First-principles data

ZnBeSe2 (001) [P-4m2, No. 115], terminated by half a plane of Zn over Se by DFT (r2SCAN) → specific surface energy 0.8 J/m²
BaTe2 [I4/mcm], (112) surface, ending in Te over Ba2Te2 by r2SCAN+rVV10 → specific surface energy 0.5 J/m²